Calculated properties

Crystal; Space group; System; Functional; Remark; a_iso(⁹¹Zr) [MHz]
monoclinic ZrO2; P21/c; La on Zr's site next to Ta on Zr's site, charge +1, spin 1/2, about C1 symmetry, nucleus: Zr with 7 O at 2.03 to 2.27 Å, 2.27 Å from the atom with the most spin; PBEsol on HSE06 geometries; "hardly checked against measurements for such a metal; a lower, rearranged state exists; the isotropic part is numerically unsure by about 3 MHz; the isotropic part lacks core polarization"; 4.54